First-principles data

| Formula | Space group | System | Functional | Result |
|---|---|---|---|---|
| Al2PAs | - | (110) film, about 8 Å thick, with Sb for the outermost As | SCAN+rVV10 | conduction band minimum below the vacuum level 4.33 eV |
| Ni$_{4}$Zn$_{3}$Ge | Fmmm | - | r2SCAN | electronic DOS in a window of about ±0.4 eV centered on the Fermi energy 0.459 states/eV per atom |